Calculated properties

r2SCAN+rVV10 predicts that the (11-23) surface of AuHg2 in P63/mmc (remark: perhaps lowered by a distortion) has a surface energy of 0.5 J/m2.
r2SCAN predicts that the (0 1 0) facet of Ge3LuSc2 in Cmcm, No. 63 has a surface energy of 1.1 J/m2.
r2SCAN gives the (0 1 3) facet of Ir2PTb in P21/c, No. 14 a surface energy of 1.7 J/m2.
r2SCAN gives the (1 3 0) facet of N3TaTh in Cmcm, No. 63 a surface energy of 1.0 J/m2.
r2SCAN gives the (11-20) facet of CaO6Sr3Zr in R-3c, No. 167 a surface energy of 0.9 J/m2.
r2SCAN gives the (30-31) surface of BaPt4Cu in P-6m2 a surface energy of 1.5 J/m2.
r2SCAN+U+rVV10 predicts that the (010) surface of CuTcO4 in Cmcm has a surface energy of 0.4 J/m2.
r2SCAN+rVV10 gives the (1 1 0) facet of AlCs2F6In in Fm-3m, No. 225 a surface energy of 0.4 J/m2.
r2SCAN gives the (110) surface of MgNi2Ge in Pnma (no spin) a surface energy of 1.4 J/m2.
r2SCAN gives the (1 1 0) facet of As7Be8MnNa7O32Si in C2, No. 5 a surface energy of 0.7 J/m2.
r2SCAN+rVV10 predicts that the (10-10) facet of I2SZn2 in P3m1, No. 156 has a surface energy of 0.2 J/m2.
r2SCAN predicts that the (0 0 1) facet of GaHgInS2Se2 in C2, No. 5 has a surface energy of 0.4 J/m2.
r2SCAN gives the (1 0 1) facet of As3CoFe2Ta2Ti in Imm2, No. 44 (no spin) (remark: may be polar) a surface energy of 2.2 J/m2.
PBEsol predicts that the (010) surface of ScTi2Al3 in Cmmm has a surface energy of 1.5 J/m2.
r2SCAN predicts that the (1 0 2) facet of anatase HfO2 has a surface energy of 1.4 J/m2.
r2SCAN+rVV10 gives the (1 0 0) facet of As7CGeIn7S32 in P1, No. 1 (remark: may be polar) a surface energy of 0.4 J/m2.
r2SCAN predicts that the (111) surface of half-Heusler ZrIrAs in F-43m (remark: may be polar) has a surface energy of 1.8 J/m2.
r2SCAN predicts that the (0 1 0) facet of Cu2GeTe3 in Imm2, No. 44 has a surface energy of 0.3 J/m2.
r2SCAN gives the (0 0 1) facet of Cu2O7ThTi2 in C2/m, No. 12 a surface energy of 1.1 J/m2.
r2SCAN predicts that the (10-10) surface of ScZr7Al6 in P-6m2 has a surface energy of 1.9 J/m2.
r2SCAN gives the (0001) facet of InSn4Te2 in R3m, No. 160 (remark: may be polar) a surface energy of 0.1 J/m2.
r2SCAN+rVV10 predicts that the (0 1 0) facet of PdRuSbTe3 in Pca21, No. 29 has a surface energy of 0.8 J/m2.
r2SCAN gives the (021) surface of Y2MoN4 in Pnma a surface energy of 1.6 J/m2.
r2SCAN+rVV10 gives the (3 3 1) facet of Ca2Ir in Fm-3m, No. 225 a surface energy of 0.9 J/m2.
r2SCAN gives the (1 1 0) facet of Ru2VY in P4/mmm, No. 123 a surface energy of 1.7 J/m2.
r2SCAN gives the (1 7 0) facet of B5Mg2V in Cmcm, No. 63 a surface energy of 2.0 J/m2.
r2SCAN gives the (12-38) facet of Al7As13BiGa7 in R3, No. 146 (remark: may be polar) a surface energy of 0.8 J/m2.
r2SCAN gives the (1 1 1) facet of GaIn5Rh3Te in Fmm2, No. 42 a surface energy of 1.0 J/m2.
r2SCAN predicts that the (1 0 2) facet of MgS3Sn2 in Pnma, No. 62 (remark: may be polar) has a surface energy of 0.2 J/m2.
r2SCAN predicts that the (2 0 -1) facet of AuBiO2 in C2/c, No. 15 (remark: perhaps lowered by a distortion) has a surface energy of 0.4 J/m2.
r2SCAN+rVV10 gives the (10-13) facet of GaInSe3 in P31c, No. 159 a surface energy of 0.6 J/m2.
r2SCAN gives the (2 3 0) facet of HgO4Zn3 in Pmn21, No. 31 a surface energy of 0.9 J/m2.